{"formula": "polar Pca2₁ phase of Hf0.5Zr0.5O2 with 12.5 cat.% Eu and compensating vacancies on 3.12% of O sites", "case": "zero pressure, one Hf14Zr14Eu4O62 SQS", "xc": "PBEsol", "remark": "not checked against measurements; 4f levels left out", "computed band gap (counting any defect levels) [eV]": 3.72}